Computed values

With HSE06 ΔSCF on r2SCAN geometries, we obtain for an Al–H defect pair (Al_{Si}–Hᵢ) in 4H-carborundum [No. 186] (4H polytype, charge 0, on the Si site with 4 C at 1.88 to 1.89 Å, atom: C with 3 Si at 1.85 to 1.87 Å and 1 Al at 1.90 Å, 1.9 Å from the defect) (remark: such values missed their lab check) a core-level C 1s binding-energy shift (relative to the same site in the perfect crystal) of -0.51 eV and a core-level C 1s binding-energy shift (relative to the mean over C's sites in the perfect crystal) of -0.54 eV.
With LDA on r2SCAN+rVV10 geometries, we obtain for a parallel-plate capacitor of wurtzite-type Al₀.₆₇Sc₀.₃₃N(0001) with both Mo(110) plates grounded (8 cation planes thick, ordered alloy with zigzag chains of the rarer cation, bcc Mo strained to fit the film, single domain, with Ti in place of the metal of the electrode's first plane at its top interface) (remark: not checked against measurements; an interface reacted) a difference between the polarities in the two interfaces' mean electron barrier (polarized up minus down) of -0.05 eV.